Calculated properties

| Formula | Space group | Functional | Net magnetic moment [μB per atom] |
|---|---|---|---|
| NaBeH3 | C2/m | HSE06 | 0.00 |
| Rb2KAs | Fm-3m | r2SCAN+rVV10 | 0.00 |
| LaMgSn2 | P4/mmm | r2SCAN | 0.00 |
| FeTiO3 | P-1 | r2SCAN+U | 0.00 |